Simulation summary

Calculations on an In atom (bonded to 7 O; 3.91 Å from the defect) at an O vacancy holding one H (charge +1; as H on metal; the missing O was bonded to 1 In and 3 Zn; nearest metals Zn at 1.8 Å, In at 2.1 Å, Zn at 2.4 Å, Zn at 2.4 Å and In at 3.6 Å) in a-In–Ga–Zn–O with cation ratio In:Ga:Zn = 5:1:6 with HSE06 on r2SCAN geometries (remark: such values missed their lab check, which had only other elements; a learned potential made the glass) yield a C_Q(¹¹⁵In) of 220 MHz. With LAK, we obtain for Y3PbC (Pm-3m) (r2SCAN structure) a ballistic conductance per unit area across the (001) plane of 0.362 ×10¹⁵ S/m², a ballistic conductance per unit area across the (110) plane of 0.338 ×10¹⁵ S/m² and a ballistic conductance per unit area across the (111) plane of 0.334 ×10¹⁵ S/m². Calculations on an indium-for-silicon substitution (InSi) in NiSi (Pnma, no. 62) (element-rich limits at μ$_{i}$ = μ$_{i}$(pure element) or where a vacancy formation energy reaches zero, other compounds neglected) with PBEsol on r2SCAN geometries (remark: not checked against measurements) yield a solution energy of In under Ni-rich conditions, relative to bulk In of 0.31 eV and a solution energy of In under Si-rich conditions, relative to bulk In of 1.49 eV. With r²SCAN, we obtain for an O atom (bonded to 3 Ga; to 3 Ga and 1 Zn without the defect; 3.07 Å from the defect) at an O vacancy (charge +2; the missing O was bonded to 1 In and 2 Ga; nearest metals Ga at 2.4 Å, In at 2.5 Å, Ga at 2.9 Å, Ga at 2.9 Å and Ga at 3.3 Å) in amorphous In-Ga-Zn oxide (In:Ga:Zn = 1:4:1) (remark: not checked against measurements; a learned potential made the glass; without the cell's charged background, about 0.2 eV higher per unit of positive charge; with the core hole its sign may differ) an initial-state chemical shift of the O 1s binding energy from its mean in the defect-free film of 0.44 eV and a defect-induced initial-state shift in the O 1s binding energy of the same atom of 0.03 eV. Calculations on an O atom (neighbours Ga at 1.84 Å (which has 4 O), Ga at 1.88 Å (4 O), Zn at 2.02 Å (5 O); H at 2.22 Å; 2.22 Å from the defect) at interstitial H (charge 0; as H on metal; nearest metals Zn at 1.7 Å, Zn at 2.3 Å, Ga at 2.9 Å, Ga at 3.2 Å and Ga at 3.3 Å) in a-In–Ga–Zn–O with cation ratio In:Ga:Zn = 3:2:1 with HSE06 on r2SCAN geometries (remark: a learned potential made the glass; the structure isn't a minimum in HSE06; this form is never the stable one in HSE06) yield an oxygen-17 isotropic hyperfine coupling (HFC) of -41.6 MHz, a ¹⁷O hyperfine principal value (smallest in magnitude) of -23.9 MHz, a ¹⁷O hyperfine coupling A$_{yy}$ (intermediate-magnitude principal value) of -24.3 MHz and a largest-magnitude ¹⁷O A-tensor principal component of -76.6 MHz. With r²SCAN, we obtain for a trivalent silicon defect (neighbors: 2 Ge + 1 O) near the interface of Si-lattice-matched strained Si$_{0.75}$Ge$_{0.25}$(001) with a HfO$_{2}$-on-SiO$_{2}$ dielectric (0.4 Å into the Si0.75Ge0.25 from interface 4, the lower (001) face of Si0.75Ge0.25 against SiO2, total charge 0, reaction: among the atoms of Si-Cl + H2O, a step that breaks Si-Cl and forms Si-O, Hf-Cl and Cl-H) (remark: one path at one site in one model; not checked against measurements) an energy of the final configuration relative to an isolated uncharged passivated centre and one H$_{2}$O molecule in vacuum of -0.86 eV. With r2SCAN ΔSCF on r2SCAN+rVV10 geometries, we obtain for an O atom (in O3Ru; bonded to Ru) of reacted RuO4 (split into O2Ru (on Al and Ru) and 2 × O (on Al and Ru)) on RuAl(110) (clean surface) (surface coverage 1.00 nm⁻²) (remark: its lab check passed, but had no case like this; other products may be lower) an O 1s core-electron binding energy (CEBE) from E$_{F}$ on a scale anchored to one measured line of 529.20 eV. With r2SCAN+rVV10, we obtain for wz-AlN:Mg,Zr with 16.7% Mg and 16.7% Zr as percentages of all cation sites (film orientation (0001), -1% biaxial strain, Al$_{32}$Mg$_{8}$Zr$_{8}$N$_{48}$ simulation cell, one quasi-random structure) a crystal density of 3.746 g/cm3, an effective polar-mode frequency perpendicular to the c-axis of 607 1/cm and an effective frequency of polar phonons polarized along c of 505 1/cm. Calculations on YNiGe$_{3}$ (Cmmm, no. 65) (r2SCAN-relaxed structure, a < c < b) with r2SCAN+SOC + Boltzmann transport with a constant mean free path (remark: the same calculation in r2SCAN missed its lab check; a component's sign depends on the scattering that is assumed; so anisotropic that a polycrystal's value can lie far from the mean) yield a weak-field ordinary Hall coefficient at 295 K with the magnetic field along the a axis of -0.042 ×10⁻¹⁰ m³/C, an ordinary low-field Hall coefficient R$_{H}$ for B ∥ b at 295 K (negative for electrons) of 4.87 ×10⁻¹⁰ m³/C, a low-field ordinary R$_{H}$ (295 K, H ∥ c) of -3.14 ×10⁻¹⁰ m³/C and a 295 K ordinary Hall coeff. (low field, avg. over directions, − for electrons, + for holes) of 0.562 ×10⁻¹⁰ m³/C. Calculations on a CH$_{2}$CHCH$_{2}$ adsorbate layer on Si-terminated IrSi(011), indexed with b < a < c (surface cell area 1.57 nm²) with r2SCAN+rVV10//rev-vdW-DF2 (remark: not checked against measurements) yield an E$_{f}$ per adsorbate at 0.6 nm⁻² (average, referenced to CH$_{4}$(g) and H$_{2}$(g)) of 1.91 eV and an E$_{f}$ per adsorbate at 7.6 nm⁻² (average, referenced to CH$_{4}$(g) and H$_{2}$(g)) of 3.28 eV. Calculations on a Ga atom (bonded to 4 O; 3.60 Å from the defect) at an O vacancy holding two H (charge +2; as one H on metal and a hydroxyl; the missing O was bonded to 2 Ga and 1 Zn; nearest metals Ga at 1.7 Å, Ga at 2.1 Å, Zn at 2.2 Å, Zn at 3.3 Å and Zn at 3.5 Å) in amorphous GaZnO_x (Ga/Zn = 1/1) with LAK on r2SCAN geometries (remark: such values missed their lab check; a learned potential made the glass) yield a ⁷¹Ga NMR quadrupolar coupling parameter C_Q of 12.6 MHz. With HSE06-D3(BJ)//r2SCAN+rVV10, we obtain for the reaction Zr* + 4 F* + 4 CH3OH(g) → Zr vacancy + Zr(OCH3)4(g) + 4 HF(g) at a top Zr atom (originally bonded to already come out onto the surface, 6.4 Å from its site, and has 6 F) on F-covered monoclinic ZrO$_{2}$($\bar{1}$11), 18.0 F atoms/nm² (1.33 nm² cell of a rebuilt version of the surface) (remark: r2SCAN+rVV10 missed its lab check on which materials etch; the surface has many rebuilt forms, and lower ones may exist; the surface is metastable, as it has a lower form) a ΔE$_{rxn}$ per atom removed (overall reaction) of 4.19 eV. With r²SCAN, we obtain for Ca migration by the interstitial mechanism in diamond-cubic Ge (Fd-3m) (path: the lowest for long-range travel, charge +2) (remark: this method missed its lab check) an activation volume for migration (positive when the barrier increases with pressure) of 6.0 Å^3, a biaxial strain sensitivity of the activation energy for migration, (001) plane, tension positive of -35 meV/%, a lower limit over orientations of the slope of hopping barrier versus tensile strain, uniaxial loading along [110] of -66 meV/% and a maximum strain derivative of the migration barrier over orientations, uniaxial stress along [110] (tensile strain positive) of 31 meV/%. Calculations on the reaction Ga(CH3)3(g) → Ga(CH3)2* + CH3* (dissociative adsorption; Ga(CH3)2 goes to the P atom and CH3 to the In atom) at two bonded surface atoms (bare In and bare P) on bare (110) face of InP (1.47 nm² supercell) with r2SCAN+rVV10 yield a TS bond length of the new Ga-P bond of 2.44 Å, a TS bond length of the new C-In bond of 2.32 Å and a TS bond length of the scissile Ga-C bond of 2.38 Å. Calculations on a pseudomorphic Rh film on V(110) with GGA-PBEsol (remark: the same calculation in r2SCAN+rVV10 missed its lab check on wetting) yield a ΔE$_{f}$ (ML 1) per atom vs. unstrained bulk metal, negative for wetting of -0.67 eV, a formation energy per atom of monolayer 2 relative to the unstrained bulk metal of 0.50 eV, a formation energy per atom of monolayer 3 relative to the unstrained bulk metal of 0.22 eV, a Δγ for the first monolayer, bulk-metal reference of -1.74 J/m2, an E$_{b}$ per atom at 1 ML vs. free atoms (positive = bound) of 7.35 eV and an energy change per atom on swapping the first monolayer with the substrate's outermost layer of 0.46 eV. With RPBE//rev-vdW-DF2, we obtain for the reaction Al(EtCp)I2* → Al(EtCp)I* + I* on Al/Ir-terminated IrAl(110) (remark: the barrier may be too low, as DFT didn't follow the whole path; the barrier may be far too high, as the path may not begin at the reactant's lowest pose) a forward activation barrier from the adsorbed reactant of 0.56 eV and an apparent activation energy relative to the gas-phase reactant of -0.97 eV. Calculations on the etch step (*O)SiF3 + HF(g) → *OH + SiF4(g) (HF breaking the last Si-O back bond, with a neighbouring group of the surface as the proton's relay; once the site has reacted with 2 HF) on amorphous SiO$_{2}$ surface with 1.4 free OH/nm² (scission of the 1.59 Å bond at the Si with starting bonds Si-F 1.56, 1.57, 1.58 Å and Si-O 1.59 Å, in-plane cell area 1.45 nm²) with HSE06-D3(BJ)//r2SCAN+rVV10 with a ωB97M-V cluster correction (remark: r2SCAN+rVV10 missed its lab check on barriers; a lower path may exist; one patch of a glass that a learned potential made; one site of one small amorphous model; the surface is metastable, as it has a lower form) yield a forward barrier from the adsorbed state of 2.02 eV, a TS energy relative to isolated reactants of 1.60 eV and a reverse activation barrier with respect to the adsorbed final state of 1.86 eV. With HSE06, we obtain for a bromine-for-nitrogen substitution (BrN) in h-BN (P6$_{3}$/mmc, no. 194) a shortest Br–B bond length, q = -2 of 1.98 Å and a Br off-site displacement, q = -2 of 1.87 Å. Calculations on Si-doped polar orthorhombic Hf$_{0.5}$Zr$_{0.5}$O$_{2}$ (Pca2₁) with Si on 6.25% of cation sites (biaxially strained (-2%) (111) film, single Hf$_{15}$Zr$_{15}$Si$_{2}$O$_{64}$ SQS, coherent polarization reversal by exchange of the polar and nonpolar spacer layers) with r2SCAN+rVV10 (remark: not checked against measurements) yield an energy of the polarization-reversed state with respect to the starting state, for a fixed dopant arrangement of -0.6 meV per formula unit, a spontaneous polarization P$_{s}$ (half the switched charge along c) of 41.1 μC/cm2 and a spontaneous polarization P$_{s}$ perpendicular to the film plane of 24.7 μC/cm2. Calculations on a free-standing (210) film of 12 cation layers cut from antipolar orthorhombic (Pbca) HfO2 (indexed on a 10.0 × 5.2 × 5.0 Å cell, bare) with one-shot HSE06 on r2SCAN+rVV10 orbitals and geometries (remark: not checked against measurements) yield an E$_{surf}$ (mean of both faces) of 1.65 J/m2, a relative energy ΔE referenced to monoclinic P21/c bulk of 369.1 meV per cation and a ΔE$_{bulk}$ of the parent phase relative to the m-phase (P21/c) of 56.9 meV per cation. Calculations on Ce-doped polar orthorhombic Hf$_{0.5}$Zr$_{0.5}$O$_{2}$ (Pca2₁) with Ce on 3.12% of cation sites (unstressed, one Zr$_{16}$Hf$_{15}$CeO$_{64}$ SQS, uniform polarization inversion, polar → tetragonal → reversed polar) with LDA (remark: not checked against measurements) yield a ferroelectric switching energy barrier of 48.8 meV per formula unit, an energy of the polarization-reversed state with respect to the starting state, for a fixed dopant arrangement of 0.1 meV per formula unit and a spontaneous polarization P$_{s}$ (half the switched charge along c) of 55.2 μC/cm2. Calculations on zinc blende AlN with Cr on 4.17% of the cation sites (stress-free, one quasi-random Al46Cr2N48 cell) with LDA (remark: not checked against measurements) yield a unit-cell edge length a of 4.346 Å. Calculations on the gas-phase dissociative ionization e⁻ + GeHFCl → GeHF⁺ + Cl + 2 e⁻ with CCSD(T)//ωB97X-D3(BJ) (remark: not checked against measurements) yield a minimum energy thermochemically required for the reaction at 0 K of 12.31 eV. Calculations on an O atom (neighbours Zn at 1.94 Å (which has 4 O), Zn at 1.96 Å (4 O), Zn at 2.04 Å (4 O), Zn at 2.05 Å (4 O); H at 2.23 Å; 2.23 Å from the defect) at interstitial H (charge 0; as H on metal; nearest metals Zn at 1.7 Å, In at 2.1 Å, Zn at 2.4 Å, Zn at 2.9 Å and In at 3.0 Å) in amorphous InZnO_x (In/Zn = 1/1) with LAK on r2SCAN geometries (remark: a learned potential made the glass; the structure isn't a minimum in HSE06; this form is never the stable one in HSE06) yield an oxygen-17 isotropic hyperfine coupling (HFC) of -52.4 MHz, a ¹⁷O hyperfine principal value (smallest in magnitude) of -29.9 MHz, a ¹⁷O hyperfine coupling A$_{yy}$ (intermediate-magnitude principal value) of -30.3 MHz and a largest-magnitude ¹⁷O A-tensor principal component of -96.9 MHz.